Computed values

| Compound | System | Method | Remark | Threshold H ion energy for any lasting displacement damage [eV] | Threshold He ion energy for any lasting displacement damage [eV] | Threshold B ion energy for any lasting displacement damage [eV] | Threshold F ion energy for any lasting displacement damage [eV] | Threshold Ar ion energy for any lasting displacement damage [eV] | Threshold As ion energy for any lasting displacement damage [eV] |
|---|---|---|---|---|---|---|---|---|---|
| IGZO (InGaZnO4) | PKA on the O sublattice, layered, Ga/Zn-ordered structure, axes b < a < c, bonded to 3 In and 1 Zn, 182-atom cell at 0 K, kicked along [-0.74 1 -0.52], 51° from pointing at a bonded neighbour, on a line that passes 0.7 Å from the Ga atom 3.8 Å ahead | r2SCAN molecular dynamics | this method missed its lab check in oxides; may be off, as a trajectory didn't conserve energy well; may depend on the k-points and the cell's size; from the kinematics of one head-on collision with a free atom | 73.5 | 25.6 | 17.0 | 16.5 | 20.1 | 28.3 |
| Si2N2O | recoiling Si atom, sinoite structure, axes c < b < a, bonded to 3 N and 1 O, 200-atom cell at 0 K, kicked about 3° off [-100], 15° from pointing at a bonded neighbour, on a line that passes 0.2 Å from the Si atom 3.1 Å ahead | r2SCAN molecular dynamics | this method missed its lab check in oxides; from the kinematics of one head-on collision with a free atom | 194 | 59.5 | 32.4 | 27.0 | 26.8 | 32.8 |